{"compound": "Sr₇Ta₄V₂O₂₁", "space_group": "P1, triclinic", "method": "r²SCAN", "formation energy ΔEcp relative to the most competing phases [meV per atom]": 24}
{"compound": "Cr3Mo3N5", "space_group": "Cm", "method": "r²SCAN", "formation energy ΔEcp relative to the most competing phases [meV per atom]": 30, "density of states at the Fermi energy [per eV per atom]": 0.29}